Bi diffusion in the Σ9 symmetric tilt grain boundary of fcc Cu with (221) boundary plane and [1$\bar{1}$0] tilt axis
functional: GGA-PBEsol
remark: the same calculation in r2SCAN missed its lab check; may depend on the cell's width
activation energy including any defect formation (along [11-4]): 1.83 eV
activation energy in the easiest direction minus the bulk's: -0.47 eV
activation energy in the easiest direction minus the bulk's, plus the segregation energy: -1.63 eV